First-principles data

| formula | system | functional | remark | result |
|---|---|---|---|---|
| gaseous ZrCl3(acac) | name: (acetylacetonato)trichlorozirconium | ωB97X-D3(BJ) | - | ZPE correction 3.196 eV |
| low-cristobalite SiO₂(101) with 4.9 single silanol groups per square nanometre | reaction O-H* + SiMe(OMe)3 → O-SiMe(OMe)2* + MeOH (first ligand exchange), 1.63 nm² cell | transition-state theory on r²SCAN+rVV10 | this method missed its lab check on barriers; a higher saddle may lie on the way | log10 k (s⁻¹) for barrier crossing from the adsorbed state, 100 °C -1.8; log10 k (s⁻¹) for barrier crossing from the adsorbed state, 200 °C 1.0; log10 k (s⁻¹) for barrier crossing from the adsorbed state, 300 °C 2.7; log10 k (s⁻¹) for barrier crossing from the adsorbed state, 400 °C 4.0 |
| low-k organosilicate glass (SiCOH) with a 1:3 CH3:Si ratio (Si₃₀C₁₀O₅₅H₃₀ supercell) | reaction Si-CH3 + HF → Si-F + CH4 of one molecule with one Si-CH3 bond, at one 1.83 Å bond picked as typical, with the attacked Si bonded to 3 O and 1 C, and the leaving C to 3 H and 1 Si at angles of 110°, 111° and 112° to the bond, at the transition state | r²SCAN+rVV10 | the glass is a bond-switching model | imaginary frequency ω_i of the unstable mode in an otherwise rigid glass 695 cm-1; Si–C distance (attacked atom to leaving atom) 2.07 Å; Si···F separation of the attacked centre and the guest molecule's F 1.92 Å; interatomic distance between the reacting molecule's F and the migrating H 1.24 Å; C(leaving)–H(transferred) distance 1.29 Å |
| *CH₃CH(O)CHN(CH₂)CH₂ → *CH₃CHCHN(CH₂)CH₂ + *O on NiSi₂(111) (Si-terminated) | - | r²SCAN+rVV10//rev-vdW-DF2 | the same calculation in rev-vdW-DF2 missed its lab check | intrinsic activation energy of the surface step, from the adsorbed reactant 1.07 eV |
| 4H-CSi | silicon–carbon divacancy, 4H polytype, charge -3, spin 1/2, on the hexagonal site of C and the quasi-cubic site of Si, about Cs symmetry, nucleus: Si with 4 C at 1.88 Å, 3.06 Å from the atom with the most spin, mean of 2 alike | DD-PBE0 on HSE06 geometries | - | net spin within the atom's Voronoi cell 0.019 electrons |
| isolated system of one neutral beryllium atom and one neutral tantalum atom | lowest electronic state found | scalar-relativistic r²SCAN | - | energy of the highest occupied orbital at an internuclear distance of 0.45 Å -5.03 eV; energy of the highest occupied orbital at an internuclear distance of 0.5 Å -4.53 eV; energy of the highest occupied orbital at an internuclear distance of 0.6 Å -3.84 eV; energy of the highest occupied orbital at an internuclear distance of 0.7 Å -3.51 eV; energy of the highest occupied orbital at an internuclear distance of 0.8 Å -3.40 eV; energy of the highest occupied orbital at an internuclear distance of 0.9 Å -3.43 eV |
| monoclinic (P21/c) HfO2 with Sc on 6.25% of the cation sites and compensating vacancies on 1.56% of the O sites | clamped to the polar phase's (001) plane at -2% biaxial strain, in its own lowest orientation, one quasi-random Hf30Sc2O63 cell | LDA | not checked against measurements | shortest axis of the pseudocubic unit cell 4.877 Å; intermediate pseudocubic lattice parameter 5.071 Å; longest pseudocubic axis 5.298 Å |
| Ga in place of one Nb atom 3.3 Å below the Si-terminated NbSi2(10-12) surface | - | r²SCAN+rVV10 on rescaled rev-vdW-DF2 geometries | the same calculation in rev-vdW-DF2 missed its lab check on pure metals | ΔE_sub (Ga from GaH₃(g) − 3/2 H₂(g), Nb to Nb(s)) 2.13 eV; segregation energy ΔE_seg referenced to a like site 4.1 Å beneath the surface (negative values favour this site) -0.50 eV |
| non-crystalline In–Ga–Zn oxide with [In]:[Ga]:[Zn] = 2:2:1 | In atom (bonded to 6 O; 2.63 Å from the defect) at interstitial H (charge -1; as a hydroxyl; nearest metals In at 2.6 Å, In at 2.8 Å, In at 2.9 Å, Ga at 3.0 Å and In at 3.1 Å) | HSE06 on r²SCAN geometries | such values missed their lab check, which had only other elements; a learned potential made the glass; the structure isn't a minimum in HSE06; metals trap two of the electrons, and in HSE06 such forms are almost never as stable as charge +1; includes a lasting rearrangement of the glass | ¹¹⁵In nuclear quadrupole coupling constant (C_Q) 240 MHz |
| a-InGaZnO₄ at a low density of 5.53 g/cm³ | O atom (of a hydroxyl; neighbours Ga at 1.86 Å (which has 4 O), Ga at 1.90 Å (4 O); H at 1.033 Å; 1.03 Å from the defect) at interstitial H (charge +1; as a hydroxyl; nearest metals Ga at 2.3 Å, Ga at 2.3 Å, Zn at 2.5 Å, In at 2.9 Å and In at 3.0 Å) | LAK ΔSCF on r²SCAN geometries | a learned potential made the glass; includes a lasting rearrangement of the glass; without the cell's charged background, about 0.2 eV higher per unit of positive charge | O 1s core-level binding energy shift relative to the O average in the defect-free film 1.46 eV |
| the gas-phase reaction SnH3(OMe) → SnH3 + OMe | - | a collision-limit estimate on ωB97M-V//PBE0-D3(BJ) | not checked against measurements | log₁₀ of the upper-bound high-pressure-limit rate coefficient in s⁻¹ at 200 °C -16.8; log₁₀ of the upper-bound high-pressure-limit rate coefficient in s⁻¹ at 300 °C -10.8; log₁₀ of the upper-bound high-pressure-limit rate coefficient in s⁻¹ at 400 °C -6.6 |
| bare (110) face of molybdenum | reaction Mo(cht)(CO)3 → Mo(cht)(CO)2* + CO* (Mo(cht)(CO)3 = tricarbonyl(cycloheptatriene)molybdenum) at a full inhibitor layer of butanethiol (bound by BuSH → C4H9S* + ½ H2; 5.9 per nm²), less one molecule per cell,, 1.54 nm² cell, gas at 10 Pa | transition-state theory on rev-vdW-DF2//r²SCAN+rVV10 | not checked against measurements; a higher saddle may lie on the way; from a constrained structure, not a true saddle; other bonds change too; the inhibitors move aside, over an unknown barrier; the top may be a constrained point on the way into the layer; with estimated vibrations | Arrhenius activation energy referenced to the adsorbed state at 250 °C 2.43 eV; log10 of the rate constant from the adsorbed state in s⁻¹ at 250 °C -13.1; log10 of the probability of reaction per gas-surface collision at 250 °C -26.2 |
| attack by H₂O₂, with retention of its O–O bond, that ruptures the Ge–O bond of a Ge(OH)₂F-OGe(OH)₃ cluster representing GeO₂ in aqueous medium | 3 further explicit waters, etchant at 1 mol/L, associative path | PBE0-D3(BJ)/SMD//B3LYP-D4 | this method missed its lab check | largest free energy barrier at 25 °C measured from the reactants or any preceding minimum 39.9 kJ mol⁻¹; log10 of the per-bond transition state theory rate in s⁻¹ at 25 °C in 1 M etchant 5.8 |
| amorphous TiO₂ with 4.1 OH per 100 Å² of surface | reaction Si(nPr)(OMe)3 → Si(nPr)(OMe)2* + OMe* (Si(nPr)(OMe)3 = trimethoxy(propyl)silane), 1.46 nm² cell, gas at 10 Pa | transition-state theory on r²SCAN+rVV10 | this method missed its lab check on sticking probabilities; one patch of a glass that a learned potential made | log10 of the pre-exponential factor for the reaction from the adsorbed state in s⁻¹ at 250 °C 10.8; log10 of the rate constant from the adsorbed state in s⁻¹ at 250 °C 8.7 |
| tetragonal (P42/nmc) ZrO₂ with Si on 12.5% of the cation sites, the dopants occupying adjacent cation planes in turn, normal to the b axis of the polar phase | stress-free, Zr28Si4O64 cell | r²SCAN+rVV10 | - | average volume per cation 32.57 Å^3 |
| amorphous SiO2 between Mo(110) electrodes with 1.8 more O per nm² | Si atom (bonded to 2 O at 1.64 to 1.65 Å and 4 Mo at 2.55 to 2.98 Å; 2.0 Å into the amorphous SiO2 from the electrode's outer plane) in a stack | PBEsol ΔSCF on r²SCAN geometries | atoms' shifts narrowly missed their lab check; one small model of the interface; the stack has a lower, rebuilt form; the oxide's binding energies are probably too high | Si 2p CEBE (zero at E_F, scale calibrated to one measured line) 100.69 eV |